Fr2ScInI6 [Fm-3m] / r²SCAN / mean electronic relative permittivity 4.406 / long-wavelength refractive index (mean over directions) 2.099 / birefringence (extraordinary less ordinary index) 0.000